First-principles data

With r2SCAN+rVV10//rev-vdW-DF2, we obtain for Mo–ring bond cleavage in adsorbed Mo(cyclo[C(CHCH$_{3}$)CHCHCHCHCH]) on Mo(110), giving Mo* and cyclo[C(CHCH$_{3}$)CHCHCHCHCH]* (remark: the same calculation in rev-vdW-DF2 missed its lab check; close to its periodic image, so may depend on the cell's size) an activation energy (E$_{a}$) relative to the adsorbed reactant state of 0.63 eV.
Calculations on the bond scission of adsorbed Ru(C$_{2}$H$_{5}$) that gives Ru(C$_{2}$H$_{4}$)* and H* on ruthenium (10$\bar{1}$1) with RPBE//rev-vdW-DF2 (remark: the barrier may be too low, as DFT didn't follow the whole path) yield an activation energy (E$_{a}$) relative to the adsorbed reactant state of 0.43 eV.
Calculations on the reaction Al(hfac)* → Al* + hfac* on Rh(211) (hfac: hexafluoroacetylacetonate) with optB88-vdW//rev-vdW-DF2 (remark: the same calculation in rev-vdW-DF2 missed its lab check; a much lower path may exist) yield an activation energy (E$_{a}$) relative to the adsorbed reactant state of 1.68 eV.
Calculations on the reaction Ti(C6H6)2* → Ti(C6H6)* + C6H6* on Si-terminated C54-TiSi2(111) precovered with 17.6 Si per nm² (1.82 nm² cell) with rev-vdW-DF2 (remark: this method missed its lab check on clean surfaces' barriers; the layer is metastable; DFT didn't follow the whole path) yield an activation energy (E$_{a}$) relative to the adsorbed reactant state of 0.97 eV and a transition-state level on the energy profile, with the gas-phase reactant as zero of -0.34 eV.
Calculations on the surface reaction MoCl(ads) → Mo(ads) + Cl(ads) on hexagonal MoSi$_{2}$(10$\bar{1}$1) with Si termination with optB88-vdW//rev-vdW-DF2 (remark: the same calculation in rev-vdW-DF2 missed its lab check) yield an activation energy (E$_{a}$) relative to the adsorbed reactant state of 1.32 eV.
Calculations on the bond scission of adsorbed HCOO that gives CO$_{2}$* and H* on iridium (211) with RPBE//rev-vdW-DF2 (remark: a much lower path may exist) yield an activation energy (E$_{a}$) relative to the adsorbed reactant state of 1.01 eV.